Simulation summary

- α-Al2O3 (R-3c), interstitial C, charge +1, spin 1/2, about C1 symmetry, nucleus: Al with 6 O at 1.84 to 2.03 Å, 2.5 Å from the atom with the most spin: r2SCAN on HSE06 geometries (remark: this charge is never the stable one; the isotropic part lacks core polarization) ²⁷Al isotropic hyperfine coupling constant 19.2 MHz, axial hyperfine coupling constant b of ²⁷Al with A∥ = a + 2b 1.46 MHz